Computed values

- CsPbBr2Cl (space group P4/mmm): DFT (r2SCAN) mass per unit volume 4.430 g cm⁻³, mean nearest-neighbor separation 3.144 Å, unit cell dimension a 5.955 Å, c lattice constant 5.659 Å, average distance from Br to its 2 nearest neighbors 2.978 Å, average distance from Cl to its 2 nearest neighbors 2.829 Å